With r2SCAN+U, harmonic, we obtain for CuVO3 (space group Im-3) a minimum Γ-point optical phonon frequency using r2SCAN with a Hubbard U correction (imaginary modes negative) of -79 cm^-1, a highest Γ-point phonon frequency without LO-TO splitting (r2SCAN+U) of 631 cm^-1, a wavenumber of the softest cell-doubling mode from r²SCAN+U (negative when imaginary) of -194 cm^-1, a largest imaginary phonon frequency (r2SCAN+U, reported as negative, 0 if none) of -194 cm^-1 and a highest lattice vibrational frequency from r2SCAN with a Hubbard U correction of 667 cm^-1.

With r2SCAN+U, harmonic, we obtain for vanadium sesquioxide (V$_2$O$_3$) (space group Pbcn) a minimum Γ-point optical phonon frequency using r2SCAN with a Hubbard U correction (imaginary modes negative) of -292 cm^-1, a highest Γ-point phonon frequency without LO-TO splitting (r2SCAN+U) of 654 cm^-1, a wavenumber of the softest cell-doubling mode from r²SCAN+U (negative when imaginary) of -184 cm^-1, a largest imaginary phonon frequency (r2SCAN+U, reported as negative, 0 if none) of -292 cm^-1 and a highest lattice vibrational frequency from r2SCAN with a Hubbard U correction of 661 cm^-1.

With harmonic phonons (r2SCAN+U+rVV10, with PBEsol+U's Born charges), we obtain for Fe3Si4O12 (space group P-1) a minimum Γ-point optical phonon frequency using r2SCAN with a Hubbard U correction (imaginary modes negative) of 93 cm^-1, a highest Γ-point phonon frequency without LO-TO splitting (r2SCAN+U) of 1127 cm^-1, a wavenumber of the softest cell-doubling mode from r²SCAN+U (negative when imaginary) of 15 cm^-1, a largest imaginary phonon frequency (r2SCAN+U, reported as negative, 0 if none) of 0 cm^-1, a highest lattice vibrational frequency from r2SCAN with a Hubbard U correction of 1185 cm^-1 and a ⟨ω$_{ph}$⟩ (r2SCAN+U) of 488 cm^-1.